| Compound | Symmetry | Theory | Index of refraction at 589 nm for light polarized 48° from the c-axis | Refractive index at 589 nm in a direction 19° from the a axis | nb(589 nm) |
|---|---|---|---|---|---|
| VPO4·2H2O | P21/c, no. 14 | r2SCAN+U shifted to the HSE06 gap | 1.66 | 1.68 | 1.68 |